DFT results

compound & system & theory & D(E) averaged from about 0.2 eV below to about 0.2 eV above E_F [states/eV per atom] \\
\hline
bcc Ta(001) surface & 16.6 Å film & DFT-PBEsol & 1.143 \\